[r²SCAN] NaC4N3 in No. 2: elastic stiffness C44 = 7.6 GPa, elastic stiffness C55 = 3.2 GPa, elastic stiffness C66 = 7.6 GPa, elastic stiffness C14 = -0.3 GPa, elastic stiffness C15 = -1.2 GPa, elastic stiffness C16 = 4.0 GPa
[r²SCAN] YSc2Cu in No. 63: elastic stiffness C44 = 21.8 GPa, elastic stiffness C55 = 38.7 GPa, elastic stiffness C66 = 41.6 GPa
[r²SCAN] La2Mn2Si2N in No. 12: elastic stiffness C44 = 77.8 GPa, elastic stiffness C55 = 53.5 GPa, elastic stiffness C66 = 61.6 GPa, elastic stiffness C15 = 3.2 GPa, elastic stiffness C25 = -9.2 GPa, elastic stiffness C35 = -22.2 GPa
[r²SCAN] Ag2CuGeS4 in No. 82: elastic stiffness C16 = -1.4 GPa
[r²SCAN] Ag3GeF6 in No. 58: elastic stiffness C44 = 7.5 GPa, elastic stiffness C55 = 23.4 GPa, elastic stiffness C66 = 3.7 GPa
[r²SCAN] Sc4Pd3Ge in No. 166: elastic stiffness C11 = 164 GPa, elastic stiffness C12 = 94.1 GPa, elastic stiffness C13 = 85.1 GPa, elastic stiffness C33 = 156 GPa, elastic stiffness C44 = 30.7 GPa, elastic stiffness C14 = -11.1 GPa
[r2SCAN+rVV10] CdSb2 in I4122: elastic stiffness C11 = 41.0 GPa, elastic stiffness C12 = 33.5 GPa, elastic stiffness C13 = 28.5 GPa, elastic stiffness C33 = 67.4 GPa, elastic stiffness C44 = 26.6 GPa, elastic stiffness C66 = 28.6 GPa
[r²SCAN] BaV2O6 in No. 12 (remark: elastically unstable): elastic stiffness C11 = 14.8 GPa, elastic stiffness C12 = 1.8 GPa, elastic stiffness C13 = 17.0 GPa, elastic stiffness C22 = 124 GPa, elastic stiffness C23 = 23.4 GPa, elastic stiffness C33 = 47.1 GPa
[r²SCAN] La2In8Al in No. 123: elastic stiffness C11 = 83.0 GPa, elastic stiffness C12 = 32.6 GPa, elastic stiffness C13 = 41.1 GPa, elastic stiffness C33 = 81.5 GPa, elastic stiffness C44 = 26.5 GPa, elastic stiffness C66 = 24.1 GPa
[r²SCAN] SrGd2O4 in No. 227: elastic stiffness C11 = 143 GPa, elastic stiffness C12 = 94.7 GPa, elastic stiffness C44 = 52.8 GPa
[r²SCAN] Zr5SiSb3 in No. 193: elastic stiffness C11 = 230 GPa, elastic stiffness C12 = 80.1 GPa, elastic stiffness C13 = 64.4 GPa, elastic stiffness C33 = 222 GPa, elastic stiffness C44 = 70.6 GPa
[r2SCAN+rVV10] BaCuScTe2Se in No. 63: elastic stiffness C11 = 96.1 GPa, elastic stiffness C12 = 33.6 GPa, elastic stiffness C13 = 24.5 GPa, elastic stiffness C22 = 73.4 GPa, elastic stiffness C23 = 34.4 GPa, elastic stiffness C33 = 106 GPa